## LaRh6Ge3As in P-6m2, bismuth substituting for germanium, 1 of 9 replaced
r2SCAN meta-GGA results
lattice parameter along the a axis: 7.222 angstrom
c: 3.922 angstrom
average bond length at the dopant site (6 nearest neighbors): 2.678 angstrom
per-atom volume change ΔV/V0: 2.229 %

## zinc-blende cadmium selenide, magnesium substituting for cadmium, 1 of 16 replaced
r2SCAN meta-GGA results
lattice parameter along the a axis: 6.122 angstrom
average bond length at the dopant site (4 nearest neighbors): 2.581 angstrom
per-atom volume change ΔV/V0: -0.581 %